Compound	Case	Functional	Remark	Result
a shorted capacitor of wurtzite Al0.67Sc0.33N (0001) between Al-ended CoAl(001) electrodes	8 cation planes thick, ordered alloy with zigzag chains of the rarer cation, CsCl-type CoAl strained to fit the film, abrupt single-domain model	LDA on r2SCAN+rVV10 geometries	the same calculation in HSE06 missed its lab check; sensitive to spin	φBn at the interface where P points from the electrode into the film 0.37 eV; φBn at the interface where P points from the film into the electrode 1.16 eV; depth of the valence-band maximum below the electrode Fermi level (P away from the interface) 2.48 eV; EF − EV at the interface that the polarisation points towards 1.69 eV
adsorbate-free Ta(110) surface	ordered monolayer of the phosphonic acid C12H27O3P (R-PO(OH)2 → RPO3* + H2, R = dodecyl), 3.72 molecules per nm², 2 per cell	rev-vdW-DF2	not checked against measurements	average reaction energy per adsorbate (uncoated surface and gas as reference, negative = favourable) -4.93 eV; area-normalised energy of reaction between the uncoated substrate and the vapour (negative when exothermic) -18.4 eV/nm²; surface work function prior to functionalisation 5.06 eV